Computed values

MoSiC₂ (112̄0) surface (space group P3m1), 9.4 Å thin film by vdW-DF (remark: doubtful: it includes the strain energy of another functional's geometry) -> surface energy 1.94 J/m²
Na₂S (110) surface (space group Fm3̄m), 11.3 Å thin film by DFT-LDA -> surface energy 0.48 J/m²